DFT results

LiF2H (space group R-3m) by GW (G₀W₀@PBE) => theoretical min. direct gap 12.45 eV
Ge2SbAlSe5 (space group P3m1), -1.6% biaxial strain in the (0001) plane by vdW-DF-C09 (remark: doubtful: the gap is so narrow that the bands may be crossed or inverted) => theoretical min. direct gap 0.666 eV